Simulation summary

| Formula | System | Functional | Remark | Stable charge q between the valence and conduction band edges of a-InGaZnO<sub>4</sub> [e] |
|---|---|---|---|---|
| W on Ga's site with added H near the interface of amorphous SiO2 on amorphous InGaZnO4 (model 2) | 4.0 Å into the amorphous InGaZnO4 from interface 1 | DFT-HSE06 | one site in one model; shallow levels aren't counted | 4 |
| V_O–H complex near the a-Al<sub>2</sub>O<sub>3</sub>/a-InGaZnO<sub>4</sub> interface | 5.1 Å into the a-Al<sub>2</sub>O<sub>3</sub> from interface 2 | DFT-HSE06 | one site in one model; shallow levels aren't counted; the passivant doesn't stay bonded at the defect; includes a wider rearrangement of the stack; its depth differs with its charge | 3 |